r2SCAN meta-GGA gives CdAs2O6 (space group P-31m) an electronic permittivity by r2SCAN of 3.77.
DFT (PBE) gives the Zn-Ga compound ZnGa$_{2}$ (space group P4/mmm) a volume of 18.2 Å³ per atom.
r²SCAN, from the Fermi surface predicts that Y$_{4}$BCF$_{4}$ (space group P$\bar{3}$m1) has a mean plasma frequency of 2.62 eV.
HSE06 hybrid DFT predicts that CsNaN$_{6}$ (space group R$\bar{3}$m) has a computed band gap of 4.88 eV.